Calculated properties

| Formula | Method | Remark | Result |
|---|---|---|---|
| a single Nb adatom at a B step (with a triangular microfacet) of Al(111) | DFT (PBEsol) | the same calculation in r2SCAN+rVV10 missed its lab check on barriers; the adatom is metastable, as it's lower once it enters or rearranges the surface; it may sink or react before it hops | hopping barrier on the upper terrace 0.153 eV |
| a single Ag adatom at an A step (with a square microfacet) of Pd(111) | RPBE | the same calculation in r2SCAN+rVV10 missed its lab check on barriers; the slab's magnetism may be an artefact | hopping barrier on the upper terrace 0.071 eV; hopping barrier along the step's foot 0.243 eV; barrier for descending the step by a hop, from its upper edge 0.326 eV; Ehrlich-Schwoebel barrier by a hop (descent saddle less terrace saddle) 0.268 eV; barrier for descending the step by exchange, from its upper edge 0.607 eV; Ehrlich-Schwoebel barrier by exchange (descent saddle less terrace saddle) 0.549 eV |